Simulation summary

Q: What does DFT-PBEsol give for Ti4CdAlC2 (#187)?
A: The density of states N(E) averaged over approximately EF ± 0.2 eV is 0.526 states/eV per atom.

Task: estimate the DFT-r2SCAN result for TiWO5 (#6).
Answer: density of states N(E) averaged over approximately EF ± 0.2 eV 0.082 states/eV per atom